Computed values

Compound; Space group; Functional; Frequency of the lowest Γ-point optical mode (negative values denote imaginary frequencies) [cm-1]
BaLaZn₂Si₂; P3̄m1, No. 164; GGA-PBEsol; 72.92
BaPdBiSb; Cmcm, No. 63; PET-OMat-S (machine-learned potential); 20.25
Ca₃WN₃; P6₃/m, No. 176; r²SCAN; 85.45
CoPtNi₃; I4mm, No. 107; GGA-PBEsol; 100.0
Ag₂Te₂S; C2/m, No. 12; GGA-PBEsol; 28.18
PtNiCu6; C2/m; EAM (force field); 93.70
GaAl2PSb2; Imm2; GGA-PBEsol; 59.90
Pt5Cu7; C2/m; GGA-PBEsol; 74.51
LaInZnTe₃; P2₁/m, No. 11; PET-MAD-S 1.6 (machine-learned potential); 23.72
PdAg₄Zn₅; P4/mmm, No. 123; GGA-PBEsol; 53.16
BaPd₂Ga; P6₃/mmc, No. 194; GGA-PBEsol; 25.17
Au₄Ag₃; Immm, No. 71; PET-OMAD-S (machine-learned potential); 38.80